Computed values

ordered PdTe₀.₅Se₁.₅ in P2₁, No. 4 by GGA-PBEsol -> shortest Pd nearest-neighbour distance 2.539 Å, first-shell Pd bond distance (max.) 2.682 Å
ZrTi₂PdSi₄ in Pm, No. 6 by GGA-PBEsol -> shortest Pd nearest-neighbour distance 2.450 Å, first-shell Pd bond distance (max.) 2.784 Å
CoPtPd₂Si₄ in Pm, No. 6 by GGA-PBE -> shortest Pd nearest-neighbour distance 2.419 Å, first-shell Pd bond distance (max.) 2.894 Å
Pd₃HgCd₃Sn in Pm, No. 6 by GGA-PBE -> shortest Pd nearest-neighbour distance 2.774 Å